Calculated properties

r2SCAN+rVV10 run on bare Ru(0001), gain peak (mostly the bend of CH bonded to two C and Ru) in the infrared difference spectrum (after less before, reacting groups only, field normal to the surface, 20 cm-1 line width) of the step RuCp2 → C10H9Ru* + H* (RuCp2 dissociates at a C-H bond of a ring), 1.0 nm² cell (remark: not checked against measurements; the product may have lower forms) finished: IR intensity increase ΔI per cell, as one line of the same peak height = 2.7 km/mol
r2SCAN+rVV10 run on clean low-quartz SiO₂(0001) terminated by siloxane bridges, gain peak (mostly the antisymmetric C-H stretch of CH3 bonded to N; the lower in wavenumber of 2 such) in the infrared difference spectrum (after less before, reacting groups only, field normal to the surface, 20 cm-1 line width) of the step SiMe3(NMe2) → SiMe3* + NMe2*, 1.4 nm² cell (remark: not checked against measurements; the product may have lower forms) finished: IR intensity increase ΔI per cell, as one line of the same peak height = 23 km/mol
r2SCAN+rVV10 run on hydrogen-covered silicon (110), gain peak (mostly the Si-H stretch of SiH bonded to Ge and two Si) in the infrared difference spectrum (after less before, reacting groups only, field normal to the surface, 20 cm-1 line width) of the step H* + H* → H2(g) (at two bonded surface atoms (Ge-H and Ge-H)), 1.3 nm² cell (remark: not checked against measurements; the product may have lower forms) finished: IR intensity increase ΔI per cell, as one line of the same peak height = 10 km/mol